Calculated properties

Crystal	Space group	System	Functional	Result
Co2NiAl4	No. 160	(11-20)-oriented surface, film thickness 6.8 Å	DFT-r2SCAN	average DOS within approximately ±0.2 eV of the Fermi level 0.501 states/eV per atom; spin polarization around the Fermi energy -5.01 %; highest spin magnetic moment among all atomic sites 1.729 μ_B
NbNi2Al	No. 123	(110)-oriented surface, film thickness 9.8 Å	r2SCAN+rVV10	average DOS within approximately ±0.2 eV of the Fermi level 0.638 states/eV per atom
Zr2ZnIn	No. 69	-	DFT-r2SCAN	average DOS within approximately ±0.4 eV of the Fermi level 0.691 states/eV per atom
InAlTe3	No. 14	(010)-oriented surface, film thickness 4.1 Å	DFT-HSE06	computed band-gap energy 2.43 eV